Calculated properties

Ru<sub>5</sub>Rh (P-6m2, no. 187)
functional: DFT (PBE)
average DOS within approximately ±0.2 eV of the Fermi level: 0.871 states/eV per atom